MACE-MPA-0 (machine-learned potential) predicts that monoclinic ordered Ga0.2Al0.8Sb (Cm) has a lowest q = 0 optical phonon frequency ν_opt (minus sign if imaginary) of 56.15 1/cm.
r2SCAN predicts that tetragonal ScPS4 (scandium thiophosphate) (I-4) (remark: doubtful: it relaxed to a cell whose proportions differ from the given one's by over 8%) has a lowest q = 0 optical phonon frequency ν_opt (minus sign if imaginary) of 83.02 1/cm.
r2SCAN predicts that orthorhombic BaSi (barium monosilicide) (Cmcm) has a lowest q = 0 optical phonon frequency ν_opt (minus sign if imaginary) of 76.13 1/cm.
Tersoff (force field) gives monoclinic GeSi5 (P2/m) (at p = 2 GPa) a lowest q = 0 optical phonon frequency ν_opt (minus sign if imaginary) of 118.3 1/cm.